{"formula": "cubic diamond (C)", "case": "B_C-O_C complex, charge 0, spin 1/2, about Cs symmetry, nucleus: C with 4 C at 1.53 to 1.54 Å, 3.71 Å from the atom with the most spin, mean of 2 alike", "xc": "PBEsol on HSE06 geometries", "¹³C Fermi contact term a [MHz]": 12.1, "b(¹³C) (where A∥ = a + 2b) [MHz]": 1.39, "spin-up minus spin-down electron count in the atom's Voronoi cell [electrons]": 0.011}
{"formula": "reaction Si3H8* → SiH3SiH2SiH2* + H* on Ni-terminated δ-Ni2Si(100) (axes b < a < c) precovered with 5.7 Cl per nm²", "case": "1.05 nm² cell", "xc": "optB88-vdW//rev-vdW-DF2", "remark": "the same calculation in rev-vdW-DF2 missed its lab check on clean surfaces' barriers", "Ea,app (from the gas-phase reactant) [eV]": -1.16, "transition-state destabilisation relative to the clean surface, both energies referenced to the gas (positive = less stable) [eV]": 2.03}
{"formula": "Al(C2H5)3 adsorbed on Al/Ir-terminated IrAl(110) precovered with 3.9 C2H5 per nm²", "case": "1.02 nm² cell", "xc": "r2SCAN+rVV10//rev-vdW-DF2", "remark": "the same calculation in rev-vdW-DF2 missed its lab check on clean surfaces; an adsorbed state may be short-lived; it may split as it lands", "adsorption energy E_ads (negative = bound) [eV]": -1.31}
{"formula": "am-In2O3", "case": "In atom (bonded to 5 O at 2.06 to 2.30 Å), defect-free, quenched sample 5", "xc": "LAK on r2SCAN geometries", "remark": "such values missed their lab check, which had only other elements; a learned potential made the glass", "¹¹⁵In NQCC (C_Q) [MHz]": 201}
{"formula": "isolated Mo adatom on Pt(111) under 3% biaxial compressive strain", "xc": "transition-state theory on PBEsol with r2SCAN+rVV10's prefactor", "remark": "not checked against measurements; functionals disagree on its spin; only a scale, as the barrier is under 3 kT", "hopping rate per path in the easiest direction at 400 °C [s⁻¹]": 2.2e+11}
{"formula": "β-Si3N4(0001) functionalized with 6.0 NH2 and 6.0 NH per square nanometer", "case": "reaction N-SiHCl2* + NH2 → N-SiCl2* + NH3 (hydrogen abstraction by a radical; following N-H* + SiHCl3 → N-SiHCl2* + HCl; the grafted Si is bonded to one NH of the surface), 1.50 nm² cell", "xc": "transition-state theory on HSE06-D3(BJ)//r2SCAN+rVV10 with a ωB97M-V cluster correction", "remark": "not checked against measurements", "log_10 r for barrier crossing from the gas phase (r in s⁻¹ per unoccupied site, p = 1 Torr, T = 100 °C)": 2.6, "log_10 r for barrier crossing from the gas phase (r in s⁻¹ per unoccupied site, p = 1 Torr, T = 200 °C)": 2.7, "log_10 r for barrier crossing from the gas phase (r in s⁻¹ per unoccupied site, p = 1 Torr, T = 300 °C)": 2.9, "log_10 r for barrier crossing from the gas phase (r in s⁻¹ per unoccupied site, p = 1 Torr, T = 400 °C)": 3.0, "common logarithm of the rate coefficient in s⁻¹ for reaction from the adsorbed state at T = 100 °C": 8.8, "common logarithm of the rate coefficient in s⁻¹ for reaction from the adsorbed state at T = 200 °C": 9.3}
{"formula": "pristine Mo(110) slab", "case": "band of the bend of CH bonded to two C and Ru (mixed with the bend of CH bonded to two C and two Mo; the 6th highest in wavenumber of 6 such; 4 modes per cell) at the reacting site after the step RuCp2 → Ru(C5H5)* + C5H5*, 1.1 nm² cell", "xc": "GGA-PBEsol", "remark": "such values missed their lab check in r2SCAN+rVV10; the product may have lower forms", "intensity-weighted mean harmonic frequency [cm^-1]": 761}
{"formula": "In at the coincidence interface of Mo(110) with Ru(0001)", "case": "one solute atom per 1.05 nm², matched at 15:16 surface cells, rotated by 24.7°, Ru strained by 3% and 0.9%", "xc": "RPBE", "remark": "not checked against measurements; an idealized interface, with no sites tried inside the Ru", "segregation energy at the most stable site, relative to a substitutional site in bulk Mo (negative = favorable segregation) [eV]": -0.47}
{"formula": "MnCl2(10-14)", "case": "reaction Mn* + Cl* + HBr(g) → MnBr* + HCl(g) at a top Mn atom (originally bonded to 5 Cl), 1.58 nm² cell", "xc": "ωB97M-V//r2SCAN+rVV10", "remark": "not checked against measurements", "reaction energy of the ligand's uptake [eV]": -0.12}
{"formula": "reaction N2H4* → 2 NH2* on Ru(10-15) precovered with 1.8 PhEt per nm²", "case": "1.69 nm² cell, PhEt: ethylbenzene", "xc": "optB88-vdW//rev-vdW-DF2", "remark": "the same calculation in rev-vdW-DF2 missed its lab check on clean surfaces' barriers; the clean surface's cell may differ in width", "transition-state destabilisation relative to the clean surface, both energies referenced to the gas (positive = less stable) [eV]": 0.62}
{"formula": "zinc-blende ZnS", "sg": "F-43m, cubic", "case": "N_S defect, net spin 1 μB at charge 0 and 0 μB at charge -1", "xc": "HSE06 hybrid DFT", "remark": "one vibration describes it poorly; such barriers missed their lab check, and real ones can be far lower", "classical thermal barrier for electron capture from the 1D configuration-coordinate model, starting charge state 0 [eV]": 0.56}
{"formula": "pristine rutile SnO2(110) after adsorption of 1.6 HBr/nm²", "case": "reaction HBr(g) → HBr(surface, split or whole), 1.29 nm² cell", "xc": "HSE06//r2SCAN+rVV10", "remark": "not checked against measurements; sensitive to the slab's thickness", "average ΔE of reaction over the coverage range from zero to the present coverage [eV]": -2.32, "average ΔE of reaction over the coverage range from 0.8 per nm² to the present coverage [eV]": -2.37}
{"formula": "indium zinc oxide (amorphous, 5 In per 1 Zn)", "case": "Zn atom (bonded to 4 O; 2.97 Å from the defect) at an O vacancy with one H 2.8 Å away (charge -1; as H on metal; the missing O was bonded to 2 In and 1 Zn; the metals nearest to the vacant site are In at 1.8 Å, Zn at 1.9 Å, In at 2.5 Å, Zn at 2.7 Å and In at 3.6 Å)", "xc": "r2SCAN meta-GGA", "remark": "such values missed their lab check; a learned potential made the glass; it may ionize in a larger cell; metals trap two of the electrons, and in HSE06 such forms are almost never as stable as charge +1", "⁶⁷Zn NMR quadrupolar coupling parameter C_Q [MHz]": 18.8, "EFG asymmetry parameter η": 0.78}
{"formula": "near-interface oxygen interstitial in SiO2/4H-SiC(1-100)", "case": "1.8 Å into the 4H-SiC from interface 2, bonded to 1 C + 1 Si at charge +2, bonded to 3 Si at charge -2", "xc": "HSE06 hybrid DFT", "remark": "one site in one model; this method missed its lab check", "C-13 isotropic hyperfine constant (A_iso) on the maximum-spin atom, charge state -1 [MHz]": 139.2}
{"formula": "wurtzite ZnO", "sg": "P63mc", "case": "Ag on Zn's site next to Al on Zn's site, charge 0, C1 symmetry, local vibrational mode: the 8th highest of 8, in a phonon gap", "xc": "r2SCAN meta-GGA", "remark": "its lab check passed, but had no case like this", "ω_harm [cm^-1]": 282, "¹⁸O-labelled mode wavenumber in the harmonic approximation (label replacing one ¹⁶O at 1.75 Å from the Al of the defect) [cm^-1]": 277}
{"formula": "surface reaction SiF4* → SiF3* + F* over IrSi(011), Si-terminated, axes b < a < c, with a preadsorbed Si density of 15.3 per nm²", "case": "1.57 nm² cell", "xc": "harmonic transition-state theory on rev-vdW-DF2", "remark": "this method missed its lab check on clean surfaces' barriers; the surface itself rearranges; the layer is metastable; DFT didn't follow the whole path", "decadic logarithm of the forward rate coefficient in s⁻¹ at 200 °C": 4.7, "decadic logarithm of the forward rate coefficient in s⁻¹ at 300 °C": 5.9, "decadic logarithm of the forward rate coefficient in s⁻¹ at 400 °C": 6.7, "log10(k_rev/s⁻¹) at 300 °C, per site at unit coverages": -4.9, "base-10 logarithm of the reactive sticking coefficient at 300 °C": -7.1}
{"formula": "zero-bias MIM junction of FE Hf0.5Zr0.5O2(001) (Pca2_1) with Ag(110) on both sides", "case": "8 cation planes thick, ordered alloy, fcc Ag strained to fit the film, abrupt single-domain model, polarization counted from cubic fluorite", "xc": "PBEsol on r2SCAN+rVV10 geometries", "remark": "the same calculation in r2SCAN+rVV10 missed its lab check; the electrode is strained by up to 6.8%; an electrode reconstructed; includes any change in the interface's bonding", "change in electron Schottky barrier height on polarization reversal (P away from minus toward the electrode) [eV]": 0.49}
{"formula": "tantalum nitride (Ta4N3)", "sg": "I4/mmm, tetragonal", "case": "Bi_Ta defect, vacancy-ordered rock-salt structure, the lowest of the inequivalent sites", "xc": "RPBE on r2SCAN geometries", "remark": "not checked against measurements", "solution energy of Bi relative to bulk Bi and bulk Ta [eV]": 5.37}
{"formula": "MoP", "sg": "P-6m2", "case": "N trapped at a vacancy of Mo, N next to 3 P and 1 Mo", "xc": "r2SCAN meta-GGA", "remark": "not checked against measurements", "Eb of interstitial N to the vacancy (no ZPE, Eb > 0 for attraction) [eV]": 0.87, "interstitial N–vacancy binding energy including zero-point energy (positive = attractive) [eV]": 0.90}
{"formula": "bare θ-TaN(0001), ending in Ta", "case": "O atom (in C2H3O; bonded to C, and to 3 Ta of the surface) of reacted acetic acid (split into C2H3O (on Ta), O (on Ta) and H (on Ta)), coverage 1.12 per nm²", "xc": "r2SCAN ΔSCF on r2SCAN+rVV10 geometries", "remark": "not checked against measurements; the surface is metastable, as it has a lower form; other products may be lower", "O 1s binding energy shift relative to O bonded to C in gas-phase AcOH (work function of the adsorbate-free surface added) [eV]": -0.78, "O 1s BE shift, initial-state part (adsorbate-free surface WF added, reference: O bonded to C in gas-phase AcOH) [eV]": 3.46, "O 1s BE shift due to final-state effects, referenced to O bound to C in AcOH vapor (WF of the adsorbate-free surface added to the BE) [eV]": -4.24}
{"formula": "gas-phase dissociation ScCl2(NMe2) → ScCl2 + NMe2", "xc": "ωB97M-V//ωB97X-D3(BJ)", "remark": "not checked against measurements; unsure, as CCSD(T) disagrees", "bond dissociation energy at 0 K [eV]": 3.82}
{"formula": "Co", "sg": "P6_3/mmc, hexagonal", "case": "in tension along [0001], other stresses relaxed", "xc": "r2SCAN meta-GGA", "remark": "the same calculation in PBEsol missed its lab check; this functional wrongly puts hcp cobalt above fcc, which may make its peak early; in PBEsol an instability sets in before the peak", "ideal tensile strength (first maximum of the true stress) [GPa]": 38.1}
{"formula": "Co(EtCp)2 adsorbed on Si-terminated CoSi2(111) precovered with 16.1 Si per nm²", "case": "1.49 nm² cell", "xc": "rev-vdW-DF2", "remark": "this method missed its lab check on clean surfaces; includes a transfer of charge that depends on the cell, and is probably overstated; it binds differently on the clean surface", "ΔΔE_ads vs. clean surface (positive = weaker binding) [eV]": 0.10}
{"formula": "F-43m GaAs host with thallium incorporated at 1.56% of the gallium lattice positions (3.4×10²⁰ cm⁻³)", "case": "periodic array of neutral dopants, at the undoped r2SCAN lattice, no spin-orbit coupling", "xc": "TASK on r2SCAN geometries", "remark": "not checked against measurements", "VBM energy of the doped crystal relative to the pristine VBM, after alignment at the host cores [eV]": 0.020, "Bloch spectral weight of the VB edge [%]": 98, "VBM weight on Tl [%]": 0.9, "conduction-band shift ΔEc relative to the undoped crystal, aligned at the host cores [eV]": -0.012, "spectral weight PKm(k) of the conduction band edge state [%]": 100, "CBM weight on Tl [%]": 1.7}
{"formula": "amorphous Si2N2O with 1.7 NH2, 3.4 OH and 3.4 NH per nm²", "case": "surface Si atom (bonded to O and 3 N, and to O of the adsorbate; 1.9 Å below the adsorbate-free surface's top heavy atom) beside intact adsorbed hexafluoroacetylacetone (enol), coverage 0.85 per nm²", "xc": "r2SCAN ΔSCF on r2SCAN+rVV10 geometries", "remark": "its lab check passed, but had no case like this; one small patch, and a learned potential made the glass; the surface is metastable, as it has a lower form; at best metastable, as a reacted form is lower", "Si 2p3/2 binding energy (referenced to the vacuum level of the adsorbate-free surface, calibrated to one measured line) [eV]": 107.81, "silicon 2p3/2 core-electron binding energy shift (ΔCEBE) from the same level in the substrate [eV]": 1.15, "initial-state term of ΔEB(Si 2p3/2) relative to the substrate line [eV]": 1.31, "final-state (screening) contribution to the Si 2p3/2 binding energy shift from the substrate line [eV]": -0.16}
{"formula": "bare p(2×2) buckled-dimer (100) surface of silicon modified by adding 6.8 bromine atoms per square nanometer", "case": "recoil ejection of SiBr from the surface, kick along the outward normal to the group SiBr as a whole, which has 3 Si-Si bonds to the surface and whose Si lies 2.10 Å below the highest atom, 1.18 nm² cell at 0 K, one trajectory after a recoil of 16.57 eV", "xc": "r2SCAN molecular dynamics", "sphere-integrated magnetic moment on the SiBr fragment after 9.59 fs [μ_B]": 0.00, "sphere-integrated magnetic moment on the SiBr fragment after 19.66 fs [μ_B]": 0.00, "sphere-integrated magnetic moment on the SiBr fragment after 30.09 fs [μ_B]": 0.00, "sphere-integrated magnetic moment on the SiBr fragment after 42.84 fs [μ_B]": 0.22, "sphere-integrated magnetic moment on the SiBr fragment after 54.34 fs [μ_B]": 0.14, "sphere-integrated magnetic moment on the SiBr fragment after 66.46 fs [μ_B]": 0.12}
{"formula": "gas-phase protolysis Ru(Me-amd)2(CO)2 + CH3OH → Ru(Me-amd)(CH3O)(CO)2 + HMe-amd", "case": "HMe-amd: N,N'-dimethylacetamidine, Me-amd: N,N'-dimethylacetamidinate", "xc": "ωB97X-V", "r(Ru–O) for the bond formed in the first product [Å]": 1.94, "MBO(Ru–O) for the new bond in the first product": 0.78, "partial atomic charge (Hirshfeld) on Ru in product 1 [e]": 0.47}
{"formula": "monoclinic HfO2", "case": "N_O-Sr_Hf complex, charge +2, spin 1/2, on the O site with 3 Hf at a mean 2.08 Å, about C1 symmetry, nucleus: O with 1 N at 1.34 Å, 2 Hf at 2.14 to 2.36 Å and 1 Sr at 2.37 Å, 1.34 Å from the atom with the most spin", "xc": "PBEsol on HSE06 geometries", "Fermi contact hyperfine coupling a_iso of ¹⁷O [MHz]": -5.37, "A_dip(¹⁷O) (A∥ = A_iso + 2A_dip) [MHz]": -25.3, "¹⁷O quadrupole coupling constant [MHz]": -11.0, "spin-up minus spin-down electron count in the atom's Voronoi cell [electrons]": 0.148}
{"formula": "capacitor at V = 0 (film: wurtzite AlN (0001), both electrodes: TiN (111) with Ti termination)", "case": "8 cation planes thick, rock-salt TiN strained to fit the film, abrupt single-domain model, with 1/3 N removed for each outermost cation at its top interface", "xc": "TASK on r2SCAN+rVV10 geometries", "remark": "not checked against measurements; sensitive to spin", "ΔΦBn (mean of top and bottom interfaces, up minus down polarization) [eV]": 0.13}
{"formula": "polar orthorhombic (Pca21) HfO2 with Ti on 12.5% of the cation sites", "case": "(001) film at 0% biaxial strain, one quasi-random Hf28Ti4O64 cell, uniform polarization reversal through the tetragonal structure", "xc": "HSE06 on r2SCAN+rVV10 geometries", "theoretical energy gap (at the transition state) [eV]": 4.80}
{"formula": "activated complex through which NbBr5 and SiH2Cl2 exchange ligands in the gas phase to form NbHBr4 and SiHBrCl2", "case": "singlet path", "xc": "ωB97X-D3(BJ)", "r_Nb–Br (breaking bond) [Å]": 2.74, "MBO of the breaking Nb–Br bond": 0.57, "r_Si–H (breaking bond) [Å]": 1.71, "MBO of the breaking Si–H bond": 0.37, "bond-forming Nb···H distance [Å]": 1.82, "BO_Mayer(Nb–H) of the forming bond": 0.53}
{"formula": "reaction I2* → 2 I* on Si-terminated MnP-type RhSi(011) (axes b < a < c) precovered with 8.8 Cl per nm²", "case": "1.58 nm² cell", "xc": "harmonic transition-state theory on RPBE//rev-vdW-DF2", "remark": "the saddle has no imaginary mode on a rigid slab; any barrier to entering the layer is left out", "common logarithm of the reaction probability per surface collision from the gas phase at 300 °C, layer blocking not included": -17.4}